According to r2SCAN on HSE06 geometries, the Fe–Li complex (Fe_Ga–Li_Ga) in monoclinic gallium sesquioxide (charge 0, spin 5/2, on the Ga site with 4 O at a mean 1.84 Å and the Ga site with 6 O at a mean 2.00 Å, about C1 symmetry, nucleus: O with 2 Ga at 1.85 to 1.97 Å and 1 Fe at 1.93 Å, 1.93 Å from the atom with the most spin) (remark: in a test radical the isotropic part was over 25% off the all-electron value) has an isotropic ¹⁷O hyperfine coupling a of -12.3 MHz and an axial ¹⁷O hyperfine coupling b (A∥ = a + 2b) of -1.20 MHz.
At the LAK on r2SCAN geometries level, a Zn atom (bonded to 5 O; to 4 O without the defect; 2.42 Å from the defect) at interstitial H (charge -1; as a hydroxyl; nearest metals Zn at 2.4 Å, Zn at 2.4 Å, Zn at 2.4 Å, Ga at 2.6 Å and In at 2.7 Å) in In-Ga-Zn oxide (amorphous, 5:1:6 metal atomic ratio) (remark: such values missed their lab check; a learned potential made the glass; it may ionize in a larger cell; metals trap two of the electrons, and in HSE06 such forms are almost never as stable as charge +1; includes a lasting rearrangement of the glass) shows a quadrupole coupling C_Q of ⁶⁷Zn of 13.4 MHz.
According to HSE06 on r2SCAN geometries, an O atom (bonded to 2 Ga and 1 Zn; 3.47 Å from the defect) at interstitial H (charge -1; as a hydroxyl; nearest metals Ga at 2.4 Å, Zn at 2.4 Å, In at 2.7 Å, Ga at 3.0 Å and Ga at 3.0 Å) in amorphous In-Ga-Zn oxide (In:Ga:Zn = 1:3:2) (remark: such values missed their lab check; a learned potential made the glass; metals trap two of the electrons, and in HSE06 such forms are almost never as stable as charge +1) has a quadrupole coupling C_Q of ¹⁷O of 6.21 MHz.
According to DD-PBE0 on HSE06 geometries, the Si–H complex (Si_Hf–H_i) in ordered Hf0.5Zr0.5O2 (space group Pc) (polar orthorhombic phase, Hf and Zr in alternate (001) planes, charge 0, spin 1/2, about C1 symmetry, nucleus: O with 1 Si at 1.64 Å, 1 Hf at 2.21 Å and 1 Zr at 2.22 Å, 1.64 Å from the atom with the most spin) (remark: this charge is never the stable one) has an isotropic ¹⁷O hyperfine coupling a of -56.4 MHz, an axial ¹⁷O hyperfine coupling b (A∥ = a + 2b) of -12.4 MHz and a net spin on the atom (in its Voronoi cell) of 0.072 electrons.
According to r2SCAN+rVV10, the band of the bend of NH bonded to two Si (the lower in wavenumber of 2 such; 3 modes per cell) at the reacting site before the step N-H* + HfBr4 → N-HfBr3* + HBr on NH2/NH-terminated β-Si3N4(0001) (6.0 NH2 nm⁻², 6.0 NH nm⁻²) (supercell cross-section 1.5 nm²) (remark: such values missed their lab check in r2SCAN+rVV10) has a harmonic wavenumber (intensity-weighted mean) of 777 cm-1.
According to r2SCAN+rVV10//rev-vdW-DF2, the reaction Ni(acac)2(g) + 23 O3(g) → Ni(s) + 10 CO2(g) + 23 O2(g) + 7 H2O(g) (acac: acetylacetonate) (remark: this method missed its lab check, putting depositions too far uphill) has an electronic reaction energy of -87.81 eV, a reaction free energy with each gas at 1 bar (200 °C) of -98.55 eV, a reaction free energy with each gas at 1 bar (300 °C) of -100.85 eV and a reaction free energy with each gas at 1 bar (400 °C) of -103.09 eV.
According to HSE, Co at the La position (Co_La) in A-lanthanum sesquioxide (charge state -2, total spin 1, approximate point group C1) has a net spin on all the Co atoms of 1.99 electrons, a net spin on all the La atoms of -0.04 electrons and a net spin on all the O atoms of 0.04 electrons.
At the HSE06 ΔSCF on r2SCAN+rVV10 geometries level, a surface O atom (bonded to Si, and to Si of the adsorbate; 0.4 Å below the adsorbate-free surface's top heavy atom) beside the adsorbed product of the step O-Si(OMe)3* + H2O → O-Si(OH)(OMe)2* + MeOH (earlier: Si(OMe)4 binds at O-H and loses OMe as MeOH) on amorphous SiO2 surface at a coverage of 4.1 OH per nm² (surface concentration Γ = 0.69 nm⁻²) (remark: its lab check passed, but had no case like this; one small patch, and a learned potential made the glass; the surface is metastable, as it has a lower form; the product may have lower forms) shows a core-level O 1s binding energy (from the vacuum level of the adsorbate-free surface, calibrated to one measured line) of 538.01 eV and a core-level O 1s binding-energy shift (relative to the substrate's own line) of -0.16 eV.
At the HSE06 on r2SCAN geometries level, an extra Ag atom in amorphous Si2N2O (charge +1, Fermi level at mid-gap, mean over cells' lowest sites) (remark: not checked against measurements; a learned potential made the glass; the guest binds to a flaw of the glass in some cells) shows a solution energy (against a free Ag atom) of -0.89 eV.
At the r²SCAN level, Al migration by the vacancy mechanism in Pd2Si (space group P-62m) (on Pd's site, paired with a vacancy of Pd) shows a Bader charge of Al (at the transition state) of 1.98 e, a magnetic moment of Al (at the transition state) of 0 μB, a relaxation volume (at the transition state) of 2.4 Å³, a shortest Al-Pd distance (at the transition state) of 2.43 Å and a shortest Al-Si distance (at the transition state) of 2.65 Å.
According to r²SCAN, Br trapped at a vacancy of Al in RhAl (space group Pm-3m) (Br next to 8 Rh and 6 Al, including the vacancy's formation, Br taken from Br2 gas, removed Al referred to the pure element) (remark: not checked against measurements) has a solution energy (without zero-point energy) of 5.78 eV and a solution energy (with zero-point energy) of 5.80 eV.
According to GGA-PBEsol, the band of the Si-H stretch of SiH bonded to two Ge and Si (one mode per cell) at the reacting site after the step SiH3CH3(g) → SiH2CH3* + H* (at the two atoms of one dimer (bare Si and bare Si)) on clean Si0.5Ge0.5(001) with the 2×1 reconstruction (supercell cross-section 2.5 nm²) (remark: not checked against measurements; the product may have lower forms) has an infrared intensity (per cell, field normal to the surface) of 10 km/mol.
At the harmonic transition-state theory on r2SCAN+rVV10//rev-vdW-DF2 level, the reaction Ir(cod)(Cp)* → Ir(cyclo[CH2CH2CHCHCH2CHCHCH])(Cp)* + H* on Ir(100) (cod: 1,5-cyclooctadiene) (remark: the same calculation in rev-vdW-DF2 missed its lab check on barriers) shows a log10 of the forward rate constant in s⁻¹ (200 °C) of 6.6, a log10 of the forward rate constant in s⁻¹ (300 °C) of 7.6, a log10 of the forward rate constant in s⁻¹ (400 °C) of 8.3 and a log10 of the reaction probability per collision from the gas (300 °C) of 0.0.
According to DLPNO-CCSD(T)/CBS//B3LYP-D4 plus ωB97M-V/SMD solvation, acidic Si–O hydrolysis (cluster: SiH2(GeH3)-OH, model for: SiGe, etchant: aq. H3O⁺) (plus 3 explicit H2O, etchant conc. 1 M, proceeding associatively) (remark: this method missed its lab check; probably too high, as the hydronium must stay beside the bond) has a Gibbs energy barrier at 25 °C (largest rise from the reactants or any minimum reached first) of 52.6 kJ/mol and a log10 of the Eyring rate per bond in s⁻¹ (25 °C, 1 mol/L of etchant) of 3.6.
At the r2SCAN + transition-state theory with a kT/h prefactor level, an O dangling bond (backbond to one Si) near the SiO2/strained-Si0.75Ge0.25(110) interface, Si0.75Ge0.25 strained to Si (5.7 Å into the amorphous SiO2 from interface 1, total charge 0, reaction: O-H + H′2 → O-H′ + HH′) (remark: one path at one site in one model; the same calculation in HSE06 missed its lab check) shows a log10 of the zero-point-corrected forward rate per second (at 125 °C) of -21.1, a log10 of the zero-point-corrected forward rate per second (at 400 °C) of -6.9, a log10 of the zero-point-corrected reverse rate per second (at 125 °C) of -21.1 and a log10 of the zero-point-corrected reverse rate per second (at 400 °C) of -6.9.
According to LAK on r2SCAN geometries, a Zn atom (bonded to 4 O at 1.94 to 2.07 Å) in amorphous InZnO_x (In/Zn = 5/1) (undefected host, quenched structure no. 3) (remark: such values missed their lab check; a learned potential made the glass) has a quadrupole coupling C_Q of ⁶⁷Zn of -14.3 MHz.